Formula; Symmetry; Case; Method; Remark; Work function [eV]
Co₂Si (dicobalt silicide); Pnma; (110) surface, t_film = 5.8 Å; PBEsol; -; 4.86
ScAsTe; Pnma; (010) surface, t_film = 3.9 Å; PBEsol; -; 4.75
BaRhPdSb2; -; (100) film, about 9 Å thick (on the ordered crystal's own axes), with Ni for the outermost Rh; LDA; -; 4.03
TiMoAl4; Imma; (110) surface, 8.2 Å film; LDA; -; 4.39
Ti₃Sb; Pm-3m; (111) surface, t_film = 7.1 Å; rMS-RPBEl; -; 3.85
Zr₂PdAl; -; film, in (110) orientation,, around 11 Å in thickness; r²SCAN; -; 3.90
MgAu₇Al₂; I4/mmm; (110) surface, t_film = 8.5 Å; HSE06; -; 4.57
Mg₂Sc₆O; Fm-3m; (111) surface, t_film = 15.6 Å; r²SCAN; -; 3.90
Zr₂Sn; -; film, in (100) orientation,, approximately 8 Å thick, with Al on the outermost Sn sites; PBEsol; -; 3.65
Hf₄S₇Se; -; neutral vacant sulfur site (site 4 of 7) in a sheet, cell size N_atoms = 36; HSE06; doubtful; 4.74
GaB₂As₂Sb; Imm2; (100) surface, t_film = 5.3 Å; PBEsol; -; 5.13
Mn2AlO6; -; (10-10) film, about 8 Å thick (on the ordered crystal's own axes), with Zn for the outermost Mn; HSE06; -; 5.82
Sc₃Au₂Cu; P4/mmm; (110) surface, t_film = 9.4 Å; HSE06; -; 3.70
Mg₂Hf₂Pt₃; R-3m; (10-11) surface, t_film = 3.9 Å; HSE06; doubtful; 3.06
CoPdNi; C2/m; (001) surface, t_film = 10.1 Å; PBEsol; -; 4.67
LaInO; P4/nmm; (100) surface, 4.0 Å film; HSE06; doubtful; 2.74
Co3CuAl4; P4/mmm; (110) surface, 8.0 Å film; PBEsol; -; 4.90
TaCo₄Ga₃; I4/mmm; (100) surface, t_film = 4.1 Å; PBEsol; -; 4.84
Pd₈AgTe₂; C2/m; (100) surface, t_film = 13.8 Å; LDA; -; 4.90
Mo₃InS₃; P6₃/m; (0001) surface, t_film = 4.4 Å; HSE06; -; 4.61
Sr₂ZnGa₂; C2/m; (010) surface, t_film = 7.1 Å; r²SCAN; -; 3.31
Zr2ZnIn; -; (100) film, about 11 Å thick ({110} on the underlying tetragonal axes), with Sn for the outermost In; HSE03; -; 3.88
NbSn₂; I4/mmm; (001) surface, t_film = 18.5 Å; r2SCAN+D3(BJ)-ATM; -; 3.98
Nb₆Mo₅Ru; Immm; (001) surface, t_film = 13.5 Å; r2SCAN+D3(BJ)-ATM; -; 4.51